At the r²SCAN level, tetragonal ordered Sn0.375Ge0.625 [P-4m2] (ε_biax = +0.75% in the (110) plane) shows a DOS within ~0.2 eV of EF of 0.031 states/eV per atom, a strain energy of 0.950 meV per atom and an average in-plane stress (σxx + σyy)/2 (tensile > 0) of 0.744 GPa. According to r²SCAN, orthorhombic Hf3SiC [Cmcm] has a formation energy of -0.89 eV atom⁻¹. At the BEEF-vdW level, monoclinic WLuO4 [P2/c] (pressure: 5 GPa) shows a volume of 11.9 A^3/atom. According to PBEsol, monoclinic Sn6Se2Te3S [C2] has a unit-cell parameter a of 7.442 Å, a lattice parameter b of 12.96 Å, a length of lattice vector c of 7.464 Å, a D_calc of 6.297 g/cm³, an average nearest-neighbor distance of 2.948 Å and an angle β between the conventional lattice vectors a and c of 109.8 °. According to r²SCAN+rVV10, trigonal Zn2Cd3MgO6 [P3m1] has a me* of 0.15 mₑ. According to r²SCAN, tetragonal WRb2OCl5 [I4mm] (under uniaxial strain of +1.5% in the [001] direction) has a volume of 27.2 A^3/atom. At the r²SCAN+SOC level, rhombohedral Sn4CuPd2 [R-3m] shows a DOS within ~0.2 eV of EF of 0.350 states/eV per atom. According to PBEsol, rhombohedral AlHf2C [R-3m] (using the Hf2GaC cell parameters) (remark: without LO-TO splitting) has an ω_max(Γ) of 616 cm^-1.